| crystal | space group | theory | result |
|---|---|---|---|
| NiZr4N5 | I4/m | DFT (r2SCAN) | density ρ 7.030 g/cm³; average distance from each atom to its closest neighbor 2.241 Å; unit cell dimension a 7.168 Å; unit cell dimension c 4.538 Å; Ni-site bond length averaged over the 6 nearest neighbours 2.269 Å |
| V₄HfCN₄ | R3m | DFT (PBEsol) | density ρ 8.196 g/cm³; average distance from each atom to its closest neighbor 2.070 Å; unit cell dimension a 2.970 Å; unit cell dimension c 35.83 Å; V-site bond length averaged over the 6 nearest neighbours 2.069 Å |
| Hg₈S₃Se₄Te | P4/mmm | DFT (r2SCAN) | density ρ 9.445 g/cm³; average distance from each atom to its closest neighbor 2.729 Å; unit cell dimension a 4.090 Å; unit cell dimension c 22.54 Å; Hg-site bond length averaged over the 6 nearest neighbours 2.867 Å |
| Ag₃Pd₈ | C2/m | DFT (r2SCAN) | density ρ 11.39 g/cm³; average distance from each atom to its closest neighbor 2.778 Å; unit cell dimension a 8.939 Å; unit-cell edge length b 3.962 Å; unit cell dimension c 9.988 Å; angle between the a and c axes of the conventional cell 104.5 degrees |
| SnY₄La₄Ge₃S₂ | Amm2 | DFT (r2SCAN) | density ρ 5.330 g/cm³; average distance from each atom to its closest neighbor 2.805 Å; unit cell dimension a 7.084 Å; unit-cell edge length b 7.082 Å; unit cell dimension c 16.30 Å; S-site bond length averaged over the 4 nearest neighbours 2.511 Å |
| C₁₀H₉IN₂O | P1̄ | HSE06+D3 | density ρ 1.966 g/cm³; average distance from each atom to its closest neighbor 1.188 Å; unit cell dimension a 5.789 Å; unit-cell edge length b 7.881 Å; unit cell dimension c 11.84 Å; average distance from the I site to its first coordination shell 2.082 Å |
| ordered Cs₀.₅Na₁.₅S | P4̄m2 | DFT (PBEsol) | density ρ 2.571 g/cm³; average distance from each atom to its closest neighbor 2.989 Å; unit cell dimension a 4.951 Å; unit cell dimension c 7.010 Å; Na-site bond length averaged over the 4 nearest neighbours 2.989 Å |
| RhThP | F4̄3m | DFT (r2SCAN) | density ρ 9.263 g/cm³; average distance from each atom to its closest neighbor 2.772 Å; unit cell dimension a 6.402 Å; P-site bond length averaged over the 4 nearest neighbours 2.772 Å |